HSE06 hybrid DFT predicts that Na4SiO4 in Cmcm, no. 63 has a net spin moment of 0.00 μB per atom.
r²SCAN+rVV10 predicts that Mg2HgZnPo4 in I-4, no. 82 has a volume of 35.4 Å³ per atom.
r2SCAN meta-GGA predicts that CsReF6 in P-1, no. 2 has a net spin moment of 0.25 μB per atom.
spin-polarised G0W0 from r²SCAN (with PBE+U's spin-orbit coupling added) gives rutile FeF2 in P42/mnm (start: r²SCAN) a r2SCAN+G0W0 band gap with SOC of 4.07 eV, an energy separation between spin-up and spin-down conduction band minima from single-shot GW on r2SCAN with SOC of 0.00 eV and an energy of the lowest unoccupied d level above the conduction band minimum (G0W0 on r2SCAN, with SOC) of 0.79 eV.
r²SCAN+rVV10 gives RbBa2ThAs3 in Cc, no. 9 a volume of 31.6 Å³ per atom.
r²SCAN+U predicts that Fe(OH)3 in R3c, no. 161 has a largest atom-resolved magnetic moment of 4.01 μ_B, a magnetic polarization J of 0.00 T and an energy advantage of parallel spin alignment over the best alternative arrangement of -164.7 meV per magnetic atom.
r²SCAN+rVV10 gives AgTaCl6 in R3, no. 146 a volumetric mass density of 4.13 g/cm3 and a cohesive energy of 3.82 eV/atom.
r2SCAN meta-GGA predicts that Ba2Ir2SbAs in Pmc21 has an E_f of -0.74 eV/atom.
r²SCAN+rVV10 predicts that HgBeSiS4 in I-4, no. 82 has a volume of 20.0 Å³ per atom.
HSEsol gives CsPbBr3 in Cmcm an E_f of -1.38 eV/atom.
r2SCAN meta-GGA predicts that NiPdZn2 in Fm-3m, no. 225 has a net spin moment of 0.00 μB per atom.
r²SCAN+U predicts that KCoF4 in C2/c, no. 15 has an E_f of -2.52 eV/atom.